| formula | space group | case | theory | remark | result |
|---|---|---|---|---|---|
| bare Ru(0001) substrate | - | ordered monolayer of the phosphonic acid C10H6F17O3P (R-PO(OH)2 → RPO3H* + ½ H2, R = 1H,1H,2H,2H-perfluorodecyl) | rev-vdW-DF2 | this kind of calculation missed its lab check | grafting density giving the lowest per-molecule energy (of 2.27, 2.65 and 3.17) 3.17 molecules/nm² |
| Si(100)-(2×1), with one H on each dimer atom | - | etch step H2O2(g) → H2O (near the surface, with no covalent bond to it) + O (on the site's neighbour Si and a further Si), with the surface's Si-Si and As-Si parted (the first reaction of H2O2 near the Si-Si back bond of (*Si)2(*SiH)SiH; doped with As; As in place of a subsurface Si, two bonds from the site), 1.18 nm² cell | rev-vdW-DF2//r2SCAN+rVV10 | not checked against measurements; a state is metallic, and so sensitive to the k-mesh | adsorption energy of the pre-reaction complex (negative if exothermic) -0.31 eV |
| MoP | P-6m2 | free-standing 0.65 nm thick (11-20) film, 4 atomic layers, with 5.6 H atoms/nm² adsorbed in an ordered layer on the top face | PBEsol on rescaled r2SCAN geometries | this method missed its lab check on elements' work functions | work function Φ averaged over both faces 4.77 eV |
| InGaZnO4 with an amorphous structure | - | O atom (bonded to 1 In, 1 Ga and 2 Zn; 2.96 Å from the defect) at an O vacancy holding one H (charge -1; as H on metal; the missing O was bonded to 1 In and 2 Ga; nearest metals Ga at 1.7 Å, Ga at 1.8 Å, In at 2.4 Å, Zn at 2.8 Å and Zn at 3.2 Å) | r²SCAN | such values missed their lab check; a learned potential made the glass; metals trap two of the electrons, and in HSE06 such forms are almost never as stable as charge +1 | electric quadrupole coupling constant C_Q of the O-17 nucleus -1.91 MHz; electric field gradient asymmetry parameter 0.01 |
| one adsorbed Ta atom on an Re(0001) substrate | - | - | r2SCAN+rVV10 | - | nearest Re neighbor distance at the minimum-energy binding site 2.48 angstrom; adatom height at the lowest-energy site, relative to the outermost atom of the clean surface 1.92 angstrom; Bader charge at the most stable site 0.61 e; Hirshfeld spin moment (absolute value) of the adsorbed atom at its global-minimum adsorption site 0.00 μB; energy in the hcp hollow less that in the fcc hollow 0.004 eV |
| 4H-SiC | P63mc | Be on Si's site next to Ti on Si's site, 4H polytype, charge 0, spin 1, on the hexagonal site of Si and the quasi-cubic site of Si, about Cs symmetry, nucleus: Be with 4 C at 1.79 to 2.05 Å, part of the defect, 2.04 Å from the atom with the most spin | DD-PBE0 on HSE06 geometries | - | isotropic hyperfine coupling constant for ⁹Be 3.89 MHz; axial component b of the beryllium-9 hyperfine tensor (A∥ = A_iso + 2b) 0.68 MHz; beryllium-9 nuclear quadrupole coupling constant (NQCC) -1.24 MHz; Voronoi spin population of the atom 0.109 electrons |
| BaTiO3 in the perovskite structure with 1 Sr and 1 Hf substituting for Ba and Ti, respectively, per 8 f.u. | - | stress-free R3m structure, one SQS configuration | r2SCAN+rVV10 | not checked against measurements | normalized projection of the VBM onto O atoms 0.99; relative contribution of Ti orbitals to the CB edge 0.87; relative contribution of O orbitals to the CB edge 0.10 |
| gaseous CoCp(CO)(py)⁺ | - | doublet, cation of: carbonyl(cyclopentadienyl)(pyridine)cobalt | PBE0-D3(BJ)//ωB97X-D3(BJ) | - | relative electronic energy of the quartet state (doublet = 0) 0.55 eV |
| hydrogen interstitial defect in amorphous In-Al-Zn oxide of metal composition In:Al:Zn = 3:1:2 | - | sample average | HSE | a learned potential made the glass; the activation energy is too high, to judge by measurements on In-Ga-Zn oxides | long-range diffusion barrier relative to the most stable site, q = +1 1.36 eV |
| monoclinic hafnium(IV) oxide | - | In–Ta defect pair (In_Hf–Ta_Hf), charge -1, spin 1/2, about C1 symmetry, nucleus: In with 7 O at 2.11 to 2.41 Å, part of the defect, 3.27 Å from the atom with the most spin | DD-PBE0 on HSE06 geometries | the isotropic part lacks core polarization | A_iso(¹¹⁵In) 200 MHz; anisotropic ¹¹⁵In hyperfine interaction constant b (A∥ = a + 2b) 1.08 MHz |
| ditantalum carbide | P-3m1, no. 164 | Sc dissolved, chemical-potential range limited by precipitation of the pure elements or by vacancies forming spontaneously, without other compounds as competing phases | optB86b-vdW on r2SCAN geometries | the same calculation in r2SCAN missed its lab check | activation energy for Ta-vacancy-mediated diffusion at equilibrium under Ta-rich conditions, referenced to the most stable site 8.45 eV; activation energy for Ta-vacancy-mediated diffusion at equilibrium under C-rich conditions, referenced to the most stable site 7.46 eV |
| reaction Pt(CH3)2(cod)(g) + 29 H2O2(g) → Pt(s) + 10 CO2(g) + 38 H2O(g) | - | cod: 1,5-cyclooctadiene | r2SCAN+rVV10//rev-vdW-DF2 | this method missed its lab check, putting depositions too far uphill | reaction energy (electronic) -93.07 eV; Gibbs free energy of reaction at 200 °C and 1 bar partial pressure of each gas -105.47 eV; Gibbs free energy of reaction at 300 °C and 1 bar partial pressure of each gas -107.92 eV; Gibbs free energy of reaction at 400 °C and 1 bar partial pressure of each gas -110.30 eV |
| O out-diffusion at the Si-terminated hex-MoSi2(10-11) surface | - | 4 O* per cell, areal density 5.6 nm⁻², weakest-binding O emerging from its minimum-energy site ≤ 2.15 Å deep to its minimum-energy surface site, other O* staying adsorbed | rev-vdW-DF2 | not checked against measurements; the saddle leads to a state with a displaced host atom; not the effective barrier, as the route passes a lower minimum that would trap the atom | energy of the saddle point relative to the starting site, without zero-point energy 0.16 eV |
| hexagonal gallium mononitride | - | F–vacancy defect pair (F_N–V_Ga), energetically preferred configuration in each charge state | HSE | the spin is unsure; not checked against measurements | shift of the defect formation energy on -1.5% hydrostatic volume change, q = +1, Fermi level pinned at the valence band maximum 100 meV; shift of the defect formation energy on +1.5% hydrostatic volume change, q = +1, Fermi level pinned at the valence band maximum -116 meV; ΔE_form (-2% biaxial strain, (001) plane, q = +1, EF at VBM) 242 meV; ΔE_form (+2% biaxial strain, (001) plane, q = +1, EF at VBM) -226 meV; ΔE_form (-1% strain, uniaxial stress ∥ [100], q = +1, EF at VBM, most stable orientation) 65 meV; ΔE_form (+1% strain, uniaxial stress ∥ [100], q = +1, EF at VBM, most stable orientation) -29 meV |
| initially bare Al(100), then modified (added F: 18.9 per nm²) | - | recoil ejection of F from the surface, kick along the outward normal to the F atom, which has 1 F-Al bond to the surface and lies 0.01 Å below the highest atom, 1.27 nm² cell at 0 K | r²SCAN | - | initial length of the F–Al bond to the surface 1.64 angstrom; Bader partial charge on the recoil fluorine atom before it is kicked -0.84 e; average Bader charge on the bonded Al neighbours prior to recoil 2.54 e |
| P-3m1 hexagonal La2O3 (0001) film, free-standing, 6 cation layers | - | indices based on a 3.9 × 3.9 × 6.1 Å unit cell, 2×2 in-plane supercell, no adsorbates | r2SCAN+rVV10 | not checked against measurements | in-plane surface stress τ in the direction of the 7.86 Å cell vector (positive in tension) 3.01 N/m; surface stress σs perpendicular to the 7.86 Å cell vector (negative if compressive) 3.00 N/m; magnitude of the shear component of the surface stress along the 7.86 Å axis 0.01 N/m |